Relaxed structures from a DFT study of Se on As's site at the Ga core of the 30° Shockley partial in GaAs (F-43m)

They can include metastable forms and reference structures, such as a clean host or a free molecule. Learned potentials proposed many of the starting structures, and made any amorphous part.

The defect in the dipole's cell (As287Ga288Se, charge +1), relaxed in r2SCAN:
576
Lattice="21.4436 -19.6645 0.9696 20.3312 19.6645 -0.8532 0 0 16.0337" pbc="T T T"
As 12.495 9.406 -0.356
Ga 28.723 10.223 -0.286
As 17.195 6.133 -0.182
As 24.15 6.123 -0.153
Ga 19.516 6.941 -0.151
Ga 26.456 6.936 -0.206
As 19.489 9.395 -0.161
As 26.427 9.386 -0.209
Ga 14.832 10.21 -0.229
Ga 21.807 10.207 -0.156
As 14.861 12.672 -0.196
Ga 17.259 3.682 -0.118
Ga 24.214 3.672 -0.1
As 21.807 12.661 -0.119
Ga 17.195 13.486 -0.127
Ga 24.117 13.476 -0.148
As 24.139 15.93 -0.073
Ga 22.02 0.401 0.043
As 17.263 15.942 -0.033
Ga 19.594 16.78 -0.013
As 12.969 -0.457 0.142
Ga 15.213 0.414 0.053
Ga 26.861 -2.855 0.235
Ga 12.987 -2.919 0.288
As 29.29 -6.943 0.407
As 31.655 -3.592 0.394
Ga 10.73 -6.307 0.47
Ga 31.613 -6.076 0.508
As 10.758 -3.898 0.477
As 8.393 -7.009 0.597
Ga 6.102 -2.902 0.722
Ga 34.009 -2.791 0.881
As 6.142 -0.428 0.861
Ga 3.905 0.442 0.969
As 41.229 -0.422 1.102
Ga 38.942 0.416 1.165
As 4.221 2.885 1.206
As 34.164 -0.355 1.281
Ga 6.582 3.685 1.269
As 6.636 6.143 1.371
Ga 34.492 3.753 1.507
As 34.528 6.193 1.535
Ga 8.981 6.925 1.559
Ga 11.326 10.251 1.62
As 11.427 2.808 1.683
As 32.192 2.999 1.674
As 13.689 6.131 1.723
Ga 29.909 6.995 1.67
As 29.892 9.434 1.693
As 9.583 -0.623 1.765
Ga 13.742 3.674 1.798
Ga 27.678 3.677 1.845
As 27.623 6.132 1.787
Ga 16.017 6.944 1.807
As 16.002 9.401 1.789
As 22.961 9.389 1.844
Ga 18.328 10.212 1.841
Ga 25.271 10.201 1.804
As 25.264 12.652 1.837
As 18.431 2.858 1.91
As 25.381 2.856 1.906
Ga 20.743 3.672 1.918
As 20.679 6.124 1.862
Ga 22.991 6.937 1.852
As 18.342 12.669 1.88
Ga 20.663 13.487 1.897
As 23.217 -0.419 2.043
As 30.045 -0.406 1.95
Ga 25.515 0.405 2.004
As 20.714 15.942 1.983
Ga 23.03 16.774 1.961
As 16.276 -0.414 2.113
Ga 11.766 0.394 2.075
Ga 18.573 0.41 2.068
As 18.734 -16.786 2.21
Ga 21.046 -15.956 2.177
As 21.043 -3.685 2.187
Ga 16.407 -2.867 2.216
Ga 23.353 -2.869 2.187
As 21.108 -13.501 2.252
Ga 16.501 -12.666 2.312
Ga 23.427 -12.685 2.263
As 16.503 -10.218 2.335
As 23.449 -10.228 2.29
Ga 18.811 -9.404 2.291
Ga 25.772 -9.417 2.334
As 18.788 -6.952 2.274
As 25.764 -6.959 2.306
Ga 21.099 -6.137 2.257
As 14.116 -3.704 2.307
As 28.05 -3.68 2.28
Ga 30.365 -2.815 2.315
Ga 14.156 -6.158 2.352
Ga 28.085 -6.137 2.381
Ga 9.557 -3.012 2.409
Ga 32.169 0.663 2.377
As 30.448 -10.261 2.487
Ga 11.877 -9.441 2.466
As 11.862 -6.999 2.496
As 32.793 -6.935 2.541
Ga 7.235 -6.202 2.616
As 7.252 -3.758 2.671
Ga 7.496 0.412 2.748
Ga 35.136 -6.149 2.763
As 35.194 -3.691 2.854
Ga 37.553 -2.884 2.945
As 2.836 -0.425 2.978
Ga 0.554 0.422 3.039
As 37.793 -0.432 3.149
Ga 35.513 0.374 3.247
As 7.797 2.826 3.261
As 35.62 2.86 3.46
Ga 10.17 3.584 3.61
As 10.164 6.071 3.595
Ga 33.38 6.992 3.56
Ga 31.084 3.852 3.687
As 31.051 6.265 3.678
Ga 12.491 6.93 3.701
As 12.494 9.407 3.651
Ga 28.738 10.222 3.718
As 14.925 2.856 3.846
As 28.842 2.864 3.837
As 17.189 6.126 3.827
Ga 26.464 6.948 3.796
As 19.49 9.394 3.847
As 26.433 9.398 3.797
Ga 14.826 10.22 3.78
As 14.847 12.685 3.811
As 21.915 2.855 3.931
Ga 17.252 3.672 3.894
Ga 24.216 3.672 3.904
As 24.159 6.125 3.852
Ga 19.512 6.939 3.859
Ga 21.809 10.209 3.852
As 21.818 12.666 3.888
Ga 17.181 13.49 3.886
Ga 24.133 13.486 3.859
As 24.183 15.945 3.933
Ga 22.057 0.405 4.038
Ga 28.907 0.387 3.971
As 17.236 15.945 3.981
Ga 19.566 16.777 3.999
As 19.764 -0.417 4.061
As 26.624 -0.419 4.051
Ga 15.055 0.411 4.087
As 22.187 -16.782 4.175
Ga 17.582 -15.96 4.232
Ga 24.515 -15.953 4.186
As 17.576 -3.689 4.216
As 24.527 -3.692 4.215
Ga 19.876 -2.867 4.181
Ga 26.84 -2.862 4.244
As 12.732 -0.436 4.198
As 17.641 -13.502 4.299
As 24.584 -13.498 4.27
Ga 19.951 -12.682 4.265
Ga 26.916 -12.688 4.334
As 19.965 -10.226 4.292
Ga 22.281 -9.411 4.29
As 15.328 -6.963 4.341
As 22.263 -6.957 4.27
Ga 17.63 -6.141 4.279
Ga 24.58 -6.145 4.293
Ga 12.94 -2.885 4.3
As 13.051 -10.239 4.438
As 26.949 -10.225 4.352
Ga 15.35 -9.411 4.351
As 29.296 -6.935 4.408
As 31.661 -3.582 4.391
Ga 29.281 -9.41 4.461
Ga 10.672 -6.143 4.488
Ga 31.623 -6.066 4.502
As 10.638 -3.663 4.501
As 8.385 -6.995 4.604
Ga 6.172 -2.903 4.724
As 6.418 -0.439 4.819
Ga 34.041 -2.837 4.86
Ga 4.093 0.416 4.94
Ga 32.257 0.657 4.859
As 41.156 -0.423 5.131
Ga 38.872 0.419 5.204
As 4.25 2.873 5.204
As 34.379 -0.425 5.274
Ga 6.598 3.675 5.262
As 6.647 6.137 5.367
Ga 34.512 3.759 5.483
As 34.536 6.197 5.543
As 32.229 2.979 5.635
Ga 8.986 6.926 5.559
Ga 11.325 10.254 5.626
As 11.385 2.786 5.715
As 13.676 6.116 5.736
Ga 29.903 7.007 5.708
As 29.89 9.443 5.714
Ga 13.722 3.651 5.816
Ga 27.665 3.69 5.82
As 27.617 6.142 5.796
Ga 16.009 6.936 5.815
As 15.997 9.396 5.793
Ga 18.326 10.208 5.848
Ga 25.271 10.195 5.814
As 30.24 -0.345 5.94
As 18.437 2.858 5.915
As 25.372 2.859 5.915
Ga 20.747 3.672 5.925
As 20.681 6.124 5.868
Ga 22.994 6.935 5.857
As 22.961 9.386 5.851
As 25.259 12.645 5.851
As 18.343 12.665 5.883
Ga 20.665 13.486 5.9
Ga 18.591 0.409 6.039
Ga 25.474 0.408 6.037
As 20.718 15.943 5.979
Ga 23.035 16.781 5.954
As 16.301 -0.42 6.06
As 23.187 -0.421 6.071
As 18.719 -16.784 6.222
Ga 21.035 -15.954 6.189
As 21.034 -3.687 6.202
Ga 16.41 -2.872 6.209
Ga 23.34 -2.87 6.195
As 21.103 -13.499 6.262
Ga 16.506 -12.664 6.318
Ga 23.422 -12.678 6.272
As 16.505 -10.215 6.348
As 23.449 -10.222 6.298
Ga 18.812 -9.404 6.302
Ga 25.774 -9.41 6.343
As 18.786 -6.952 6.288
As 25.77 -6.95 6.312
Ga 14.162 -6.161 6.346
Ga 21.096 -6.139 6.268
As 14.119 -3.709 6.285
As 28.067 -3.661 6.28
Ga 30.384 -2.775 6.295
Ga 11.625 0.383 6.272
Ga 11.877 -9.443 6.441
As 11.866 -7.003 6.437
Ga 28.094 -6.123 6.377
As 30.45 -10.261 6.489
As 32.789 -6.932 6.546
Ga 7.229 -6.215 6.635
Ga 9.524 -3.01 6.626
As 7.226 -3.775 6.717
Ga 35.129 -6.145 6.781
As 35.175 -3.685 6.885
As 2.874 -0.417 6.916
Ga 7.352 0.433 6.948
Ga 37.53 -2.872 6.963
Ga 0.586 0.422 6.993
As 37.711 -0.415 7.203
As 9.517 -0.616 7.256
Ga 35.421 0.454 7.325
As 7.759 2.853 7.29
As 35.603 2.908 7.479
Ga 10.148 3.602 7.632
As 10.155 6.082 7.606
Ga 33.373 6.997 7.566
Ga 31.085 3.734 7.67
As 31.071 6.184 7.676
Ga 12.487 6.934 7.711
As 12.494 9.411 7.658
Ga 28.724 10.223 7.731
As 28.81 2.897 7.833
As 17.196 6.134 7.833
Ga 26.457 6.937 7.81
As 26.427 9.387 7.808
Ga 14.831 10.214 7.787
As 14.857 12.677 7.813
Ga 28.982 0.459 7.885
As 14.947 2.853 7.852
As 21.911 2.852 7.943
Ga 17.26 3.682 7.898
Ga 24.214 3.673 7.915
As 24.15 6.123 7.864
Ga 19.516 6.941 7.866
As 19.49 9.395 7.855
Ga 21.807 10.206 7.86
As 21.807 12.661 7.897
Ga 17.191 13.488 7.889
Ga 24.117 13.476 7.868
As 24.139 15.93 7.944
As 26.691 -0.404 8.026
As 17.251 15.945 7.975
Ga 19.586 16.78 8.002
As 19.721 -0.415 8.08
Ga 15.214 0.414 8.069
Ga 22.02 0.402 8.058
As 22.195 -16.783 8.173
Ga 17.584 -15.954 8.247
Ga 24.524 -15.956 8.184
As 17.559 -3.685 8.228
As 24.525 -3.686 8.219
Ga 19.862 -2.865 8.193
Ga 26.832 -2.85 8.226
As 12.969 -0.457 8.159
As 17.641 -13.498 8.31
As 24.588 -13.501 8.269
Ga 19.952 -12.68 8.276
Ga 26.921 -12.699 8.335
As 19.969 -10.225 8.302
Ga 22.284 -9.41 8.3
As 22.269 -6.955 8.279
Ga 17.618 -6.138 8.29
Ga 24.586 -6.141 8.298
Ga 12.988 -2.918 8.305
As 13.029 -10.219 8.447
As 26.949 -10.233 8.357
Ga 15.338 -9.41 8.36
As 15.312 -6.959 8.352
As 29.288 -6.942 8.41
As 31.654 -3.592 8.393
Ga 29.28 -9.42 8.465
Ga 10.731 -6.306 8.487
Ga 31.61 -6.077 8.504
As 10.758 -3.897 8.494
As 8.393 -7.008 8.614
Ga 6.102 -2.902 8.738
Ga 34.004 -2.787 8.877
As 6.142 -0.428 8.877
Ga 3.905 0.442 8.985
As 41.229 -0.422 9.118
Ga 38.942 0.417 9.176
As 4.222 2.885 9.222
As 34.17 -0.354 9.29
Ga 6.583 3.685 9.286
As 6.637 6.143 9.387
Ga 34.492 3.753 9.519
As 34.528 6.193 9.552
Ga 8.982 6.924 9.575
Ga 11.326 10.246 9.639
As 11.427 2.808 9.7
As 32.191 3.003 9.688
As 13.689 6.131 9.739
Ga 29.909 6.996 9.688
As 29.892 9.435 9.711
As 9.584 -0.623 9.782
Ga 13.742 3.674 9.814
As 27.622 6.135 9.806
Ga 16.018 6.944 9.823
As 16.003 9.401 9.803
Ga 25.272 10.2 9.821
As 18.431 2.858 9.926
As 25.379 2.859 9.924
Ga 20.743 3.672 9.935
Ga 27.675 3.681 9.864
As 20.679 6.124 9.878
Ga 22.992 6.936 9.869
As 22.962 9.389 9.86
Ga 18.329 10.212 9.857
As 18.343 12.669 9.894
As 25.264 12.651 9.853
Ga 20.665 13.487 9.912
As 30.033 -0.366 9.96
Ga 25.509 0.409 10.018
As 20.713 15.943 9.997
Ga 23.03 16.774 9.977
As 16.276 -0.415 10.13
As 23.213 -0.418 10.062
Ga 11.766 0.394 10.092
Ga 18.573 0.41 10.085
As 18.733 -16.786 10.225
Ga 21.046 -15.956 10.193
As 21.039 -3.685 10.206
Ga 16.408 -2.867 10.233
Ga 23.348 -2.867 10.206
Ga 30.253 -2.775 10.175
As 21.108 -13.501 10.269
Ga 16.501 -12.666 10.328
Ga 23.427 -12.686 10.279
As 23.448 -10.229 10.307
Ga 18.811 -9.404 10.308
Ga 25.771 -9.42 10.349
As 18.788 -6.952 10.291
As 25.76 -6.961 10.323
Ga 21.099 -6.138 10.274
As 14.116 -3.705 10.324
As 27.999 -3.693 10.292
As 16.503 -10.218 10.352
Ga 14.156 -6.158 10.369
Ga 28.084 -6.151 10.381
Ga 9.558 -3.012 10.425
Ga 32.182 0.664 10.38
As 30.448 -10.26 10.5
Ga 11.877 -9.441 10.484
As 11.862 -6.999 10.513
As 32.799 -6.927 10.545
Ga 7.235 -6.202 10.633
As 7.252 -3.758 10.688
Ga 35.147 -6.158 10.782
Ga 7.496 0.412 10.764
As 35.19 -3.696 10.854
Ga 37.56 -2.882 10.961
As 2.836 -0.425 10.994
Ga 0.554 0.423 11.055
As 37.797 -0.431 11.165
Ga 35.52 0.379 11.251
As 7.797 2.826 11.278
As 35.62 2.862 11.475
Ga 10.17 3.582 11.627
As 10.164 6.069 11.612
Ga 33.381 6.991 11.577
Ga 31.086 3.851 11.706
As 31.051 6.263 11.696
Ga 12.492 6.925 11.717
As 12.497 9.404 11.668
Ga 28.737 10.222 11.736
As 17.19 6.126 11.843
Ga 26.464 6.948 11.816
As 26.433 9.398 11.815
Ga 14.831 10.213 11.796
As 14.856 12.678 11.827
As 14.926 2.854 11.862
As 21.915 2.855 11.949
As 28.842 2.865 11.857
Ga 17.252 3.671 11.911
Ga 24.216 3.673 11.924
As 24.158 6.125 11.871
Ga 19.512 6.938 11.875
As 19.491 9.393 11.863
Ga 21.809 10.21 11.869
As 21.819 12.666 11.904
Ga 17.191 13.488 11.903
Ga 24.133 13.486 11.875
As 24.183 15.945 11.949
Ga 28.897 0.39 11.996
As 17.241 15.944 11.997
Ga 19.571 16.778 12.015
As 19.764 -0.417 12.079
As 26.618 -0.415 12.07
Ga 15.055 0.41 12.104
Ga 22.056 0.405 12.057
As 22.187 -16.781 12.191
Ga 17.584 -15.959 12.247
Ga 24.516 -15.953 12.203
As 17.576 -3.69 12.234
As 24.523 -3.693 12.236
Ga 19.876 -2.868 12.201
As 12.732 -0.436 12.215
As 17.641 -13.502 12.315
As 24.585 -13.497 12.287
Ga 19.952 -12.682 12.281
As 19.965 -10.226 12.309
Ga 22.281 -9.411 12.307
As 22.263 -6.956 12.288
Ga 17.63 -6.141 12.297
Ga 24.581 -6.146 12.312
Ga 12.94 -2.886 12.317
Ga 26.83 -2.853 12.273
Ga 26.917 -12.689 12.351
As 26.948 -10.225 12.369
Ga 15.35 -9.411 12.368
As 15.328 -6.964 12.358
As 29.279 -6.937 12.428
Se 31.668 -3.602 12.411
As 13.051 -10.24 12.455
Ga 29.284 -9.422 12.479
Ga 31.625 -6.174 12.535
Ga 10.672 -6.143 12.505
As 10.638 -3.664 12.518
As 8.385 -6.995 12.622
Ga 6.172 -2.903 12.74
As 6.418 -0.439 12.835
Ga 34.191 -2.815 12.907
Ga 32.255 0.657 12.859
Ga 4.093 0.416 12.956
As 41.158 -0.423 13.148
Ga 38.874 0.422 13.222
As 4.25 2.873 13.221
As 34.387 -0.41 13.291
Ga 6.598 3.674 13.279
As 6.647 6.136 13.384
Ga 34.514 3.755 13.501
As 34.536 6.194 13.56
Ga 8.987 6.922 13.577
Ga 11.328 10.238 13.645
As 11.385 2.784 13.732
As 32.231 2.974 13.653
Ga 29.903 7.005 13.726
As 29.89 9.441 13.731
Ga 13.722 3.648 13.832
Ga 27.667 3.685 13.844
As 13.677 6.113 13.752
As 27.617 6.138 13.815
Ga 16.01 6.933 13.832
As 16 9.393 13.811
Ga 25.27 10.196 13.831
As 18.437 2.858 13.932
As 25.373 2.858 13.934
Ga 20.747 3.672 13.943
As 20.681 6.124 13.885
Ga 22.993 6.935 13.874
As 22.961 9.386 13.868
Ga 18.328 10.206 13.864
As 25.258 12.645 13.868
As 18.347 12.663 13.9
Ga 20.668 13.486 13.917
As 30.251 -0.352 13.951
As 20.721 15.943 13.995
Ga 23.038 16.781 13.97
As 16.301 -0.421 14.077
As 23.188 -0.422 14.09
Ga 18.591 0.409 14.057
Ga 25.473 0.407 14.064
As 18.719 -16.782 14.239
Ga 21.037 -15.953 14.206
As 21.037 -3.687 14.221
Ga 16.409 -2.872 14.227
Ga 23.344 -2.87 14.221
As 21.103 -13.498 14.279
Ga 16.506 -12.665 14.335
Ga 23.423 -12.677 14.29
As 23.45 -10.221 14.315
Ga 18.812 -9.404 14.32
As 18.787 -6.952 14.305
As 25.771 -6.95 14.332
Ga 21.097 -6.139 14.287
As 14.119 -3.71 14.302
As 28.076 -3.669 14.294
Ga 11.625 0.382 14.289
As 16.504 -10.216 14.365
Ga 25.775 -9.411 14.363
Ga 14.161 -6.162 14.363
Ga 28.096 -6.132 14.415
Ga 30.381 -2.765 14.386
As 30.449 -10.263 14.511
Ga 11.877 -9.444 14.458
As 11.865 -7.004 14.454
As 32.799 -6.939 14.586
Ga 9.524 -3.01 14.643
Ga 7.229 -6.215 14.651
As 7.226 -3.775 14.734
Ga 35.148 -6.162 14.799
As 35.203 -3.704 14.94
As 2.874 -0.417 14.933
Ga 37.557 -2.872 14.988
Ga 0.587 0.423 15.011
Ga 7.352 0.433 14.965
As 37.714 -0.414 15.221
As 9.517 -0.616 15.273
As 7.759 2.852 15.307
Ga 35.424 0.454 15.364
As 35.604 2.908 15.499
Ga 10.148 3.601 15.649
As 10.154 6.081 15.624
Ga 33.373 6.995 15.584
Ga 31.087 3.729 15.691
As 31.071 6.179 15.692
Ga 12.488 6.93 15.727
Ga 28.996 0.437 15.928
As 14.947 2.853 15.869
As 28.816 2.88 15.85
As 26.698 -0.41 16.044
As 21.911 2.852 15.96
As 19.721 -0.415 16.097
As 22.195 -16.782 16.19
Ga 24.524 -15.956 16.201
As 17.559 -3.685 16.245
As 24.543 -3.685 16.237
Ga 19.862 -2.866 16.211
Ga 17.585 -15.954 16.265
As 17.641 -13.498 16.328
As 24.588 -13.501 16.287
Ga 19.952 -12.68 16.293
As 19.969 -10.225 16.318
Ga 22.284 -9.409 16.317
As 22.27 -6.953 16.296
Ga 17.618 -6.139 16.307
Ga 24.588 -6.139 16.32
Ga 26.922 -12.699 16.353
As 26.949 -10.233 16.376
Ga 15.338 -9.411 16.378
As 15.312 -6.959 16.369
As 13.029 -10.221 16.463
Ga 29.281 -9.42 16.489
